| formula | system | functional | remark | log10 of the forward rate constant (s⁻¹) from the ZPE-corrected barrier at 125 °C | log10 of the forward rate constant (s⁻¹) from the ZPE-corrected barrier at 400 °C |
|---|---|---|---|---|---|
| •C≡Si3 defect near the interface of SiO2 on polar-face 4H-SiC in model 3 | 0.7 Å into the 4H-SiC from interface 2, the C face, (000-1), of 4H-SiC against SiO2, total charge 0, reaction: C-H → bare C + H in a nearby bond | RPBE + transition-state theory with a kT/h prefactor | one path at one site in one model; the bonds that change differ from those named; the same calculation in HSE06 missed its lab check | -29.6 | -12.0 |